First-principles data

AlBN2 (space group P3m1), +1% biaxial strain in the (0001) plane, other dimensions held / r2SCAN meta-GGA / average distance from each atom to its closest neighbor 1.649 Å / minimum first-shell distance around Al 1.807 Å / distance from aluminum to the furthest atom in its first coordination sphere 1.889 Å
monoclinic InGa2P2Sb (space group Cm) / DFT (PBEsol) / formation energy per atom -0.23 eV/atom